Simulation summary

DFT (LDA) gives a Zr2FeIn(110) slab in P4/mmm (4.4 Å film) (remark: doubtful: it includes the strain energy of another functional's geometry) a surface energy of 1.63 J m⁻².
r2SCAN+rVV10 gives a CaCo2Si2N(100) slab in I4/mmm (3.7 Å film) a density of states within about 0.2 eV of the Fermi energy of 0.487 states/eV per atom and a maximum site-projected spin moment of 1.244 Bohr magnetons.
r2SCAN+D3(BJ)-ATM predicts that Ba_Y in β-Y2Si2O7 (1 in 6) has a total magnetization of the cell of 1 Bohr magnetons and a maximum site-projected spin moment of 0.209 Bohr magnetons.
r2SCAN+SOC predicts that Ag_i⁰ in SrAgIn2Sn in I4mm (25-atom cell, from the pure elements) (remark: doubtful: it includes the strain energy of another functional's geometry) has a formation enthalpy of 1.64 eV.
DFT-r2SCAN predicts that ZrTa2AlC2 in P63/mmc has a density of states within about 0.4 eV of the Fermi energy of 0.268 states/eV per atom.
HSEsol predicts that a BaMn2Bi2(101) slab in I4/mmm (8.6 Å film) (remark: not the ground state) has a net spin moment of 1.87 μ_B/atom.
PBEsol+DMFT predicts that MnPt5P in P4/mmm has a largest lasting magnetic moment of any d shell in the paramagnetic regime of 4.166 Bohr magnetons and a highest instantaneous on-site magnetic moment of the d electrons of 4.244 Bohr magnetons.
DFT-HSE06 predicts that Hf2WTiTe8 in C2/m has a calculated energy band gap of 0.00 eV.